When the oxidation of the germanium model compound Ge(OH)2F–GeH3 at its Ge–Ge bond with AcOOH in water (3 further explicit waters, etchant at 1 mol/L, multistep oxidation) is calculated with r²SCAN-D4/SMD//B3LYP-D4 (remark: this method missed its lab check), the ΔGRC relative to isolated reactants (T = 25 °C) is 14.5 kJ/mol, the ΔG(separated reactants → TS1) for Ge-O formation with 2 H transfers at 25 °C is 47.5 kJ/mol, the Gibbs free energy of the first intermediate (adduct) relative to the separated reactants at 25 °C is 25.1 kJ/mol, the ΔG_TS2 relative to the free reactants (Ge-O bond forming, T = 25 °C) is 46.9 kJ/mol, the ΔG of the second intermediate vs. separated reactants (adduct, 25 °C) is 33.6 kJ/mol and the Gibbs energy of the third transition state relative to the separated reactants (Ge-O forms, Ge-Ge breaks and O-O breaks, 25 °C) is 50.8 kJ/mol.